## hydroxylated monoclinic HfO2(001), with 7.6 bridging OH per nm², surface Hf atom (bonded to 5 O, and to F of the adsorbate; 1.2 Å below the adsorbate-free surface's top heavy atom) beside reacted XeF2 (split into Xe (with no bond to the surface) and 2 × F (on Hf)), coverage 0.95 per nm²
HSE06 ΔSCF on r2SCAN+rVV10 geometries results
remark: its lab check passed, but had no case like this; its calibration, in a metal, may not carry over; other products may be lower; less sure for a transition metal in a compound
Hf 4f7/2 binding energy (referenced to the vacuum level of the adsorbate-free surface, calibrated to one measured line): 21.89 eV